First-principles data

We ran r2SCAN+rVV10 on monoclinic P21/c ZrO$_{2}$ (polar-phase (001) in-plane lattice, ε$_{∥}$ = -3%, this phase in its lowest-energy epitaxial orientation) and found that its average Bader charge of Zr is 2.67 e and its average Bader charge of O is -1.34 e.